DFT results

compound; functional; remark; upper-limit estimate of log10(k∞ / s⁻¹) at T = 200 °C; upper-limit estimate of log10(k∞ / s⁻¹) at T = 300 °C; upper-limit estimate of log10(k∞ / s⁻¹) at T = 400 °C
gas-phase reaction NiCl2(CO) → NiCl2 + CO; a collision-limit estimate on PBE0-D3(BJ); "not checked against measurements; a ground state's spin is unsure"; 9.5; 10.6; 11.4
the gas-phase reaction Si(allyl)H3 → SiH3 + allyl; a collision-limit estimate on r2SCAN-D4//PBE0-D3(BJ); not checked against measurements; -11.1; -6.1; -2.5